First-principles data

ωB97M-V//ωB97X-D3(BJ) gives gaseous SrI (name: strontium monoiodide) a Sr 5s share of the extra electron's orbital in the relaxed anion of 86 %, a share of the extra electron's orbital in the relaxed anion that lies outside the free atoms' occupied shells of 8 % and a root-mean-square radius of the extra electron's orbital in the relaxed anion of 2.9 Å.